Calculated properties

LiHf3Re2 [P-3m1], partner: sapphire(0001) by r2SCAN+rVV10 => work of adhesion to sapphire(0001) (r2SCAN+rVV10) 3.38 J m-2